Simulation summary

Within r2SCAN+rVV10, O2TlY in R-3m is found to have a volume of 16.7 Å³/atom.

AsBi4O4Te in Cmmm was studied in r²SCAN, where its density equals 9.25 g/cm³, its energy above competing phases equals 146 meV/atom, its cohesive energy equals 3.35 eV/atom and its states at Fermi level equals 0.27 per eV per atom.

Al2BeN4Si in I-42m (temperature: 300, grain: 20) was studied in r²SCAN, where its lattice thermal conductivity in its best direction at 300 K by the Boltzmann equation in r2SCAN equals 118.49 W/(m K), its mean lattice thermal conductivity with one isotope of each element at 300 K by the Boltzmann equation in r2SCAN equals 108.63 W/(m K), its share of the heat-carrying phonons' scattering that is by four-phonon collisions at 300 K by the Boltzmann equation in r2SCAN equals 2.4 %, its free path beyond which half of the heat is carried at 300 K by the Boltzmann equation in r2SCAN equals 127.3 nm, its lattice thermal conductivity along a at 300 K by the Boltzmann equation in r2SCAN equals 102.01 W/(m K) and its lattice thermal conductivity along b at 300 K by the Boltzmann equation in r2SCAN equals 102.01 W/(m K).

Within r2SCANh, NPZnZr in P3m1 is found to have a calculated least direct gap of 1.61 eV, a calculated band gap with spin-orbit coupling of 0.60 eV, a density of 5.37 g/cm³ and an energy above competing phases of 148 meV/atom.